| Crystal | Space group | Case | Functional | Remark | E_f [eV] |
|---|---|---|---|---|---|
| Heusler ScNi2Ga | - | neutral Ni monovacancy (V_Ni), relative to the pure elements, supercell of 32 atoms | MACE-MPA-0 (machine-learned potential) | - | 0.49 |
| triclinic As3 S2 Sb1 Sc6 | P-1, triclinic | neutral As-on-Sc antisite defect (As_Sc) (next to 3 As and 3 S), relative to the pure elements, supercell of 36 atoms | DFT-r2SCAN | - | 4.38 |
| C15 ZrCo2 | Fd-3m | neutral Zr vacancy, 24-atom cell, Co-rich | DFT-r2SCAN | - | 1.26 |
| rhombohedral Cu6 Pt1 | R-3, rhombohedral | neutral Pt monovacancy (V_Pt), copper-rich, 28 atoms/cell | DFT-PBEsol | - | 1.39 |
| orthorhombic Ag1 S4 Y1 Zr1 | Imma, orthorhombic | neutral H interstitial defect (H_i), relative to the pure elements, supercell of 28 atoms | DFT-PBEsol | - | 0.78 |
| rhombohedral Pd3 Rh1 Te6 | R3, rhombohedral | neutral Te monovacancy (V_Te) (site 1 of 2), relative to the pure elements, supercell of 30 atoms | DFT-HSE06 | doubtful: it includes the strain energy of another functional's geometry | 1.01 |
| tetragonal P4 Pd1 Si3 | I-42m, tetragonal | neutral P monovacancy (V_P), relative to the pure elements, supercell of 32 atoms | DFT-HSE06 | doubtful: it includes the strain energy of another functional's geometry | 1.60 |
| monoclinic Ca4 S5 Sr1 | C2/m, monoclinic | neutral Li interstitial defect (Li_i), relative to the pure elements, supercell of 30 atoms | BLYP | doubtful: it includes the strain energy of another functional's geometry | 1.21 |
| MgAu5Bi | P4/mmm | neutral Au-on-Bi antisite, 28-atom cell, from the pure elements | DFT-PBEsol | - | 0.56 |
| tetragonal C1 Hf1 N1 Zr1 | P4mm, tetragonal | neutral Hf monovacancy (V_Hf) (next to 4 C and 2 N), relative to the pure elements, supercell of 48 atoms | rev-vdW-DF2 | doubtful: it includes the strain energy of another functional's geometry | 6.40 |
| monoclinic Cd7 Hg1 Se7 Te1 | Cm, monoclinic | neutral Se monovacancy (V_Se) (site 5 of 7), relative to the pure elements, supercell of 32 atoms | DFT (LDA) | doubtful: it includes the strain energy of another functional's geometry | 3.28 |
| Hf2 S1 Se5 Ta1 | - | neutral Se monovacancy (V_Se) (site 1 of 5) in a sheet, relative to the pure elements, supercell of 27 atoms | DFT-HSE06 | doubtful: it includes the strain energy of another functional's geometry | 3.01 |
| rhombohedral BaMnO3 (barium manganese trioxide) | R3m, rhombohedral | neutral Mn monovacancy (V_Mn) (site 3 of 3), relative to the pure elements, supercell of 30 atoms | DFT-PBEsol | - | 5.85 |
| monoclinic Ga5 P4 Sb1 | Cm, monoclinic | neutral Ga monovacancy (V_Ga) (site 5 of 5), relative to the pure elements, supercell of 30 atoms | DFT-PBEsol | - | 3.72 |
| HfZrMoZn | F-43m | neutral Hf vacancy, 32-atom cell, from the pure elements | DFT-HSE06 | doubtful: it includes the strain energy of another functional's geometry | 3.74 |
| trigonal Al4 Ga2 N3 P3 | P3m1, trigonal | neutral Cu interstitial defect (Cu_i), relative to the pure elements, supercell of 48 atoms | vdW-DF2 | doubtful: it includes the strain energy of another functional's geometry | 3.54 |